Calculated properties

rhombohedral bismuth selenide, hydrogen interstitial; HSE06; distance between H and its nearest neighbor Se in the +1 charge state 1.48 angstrom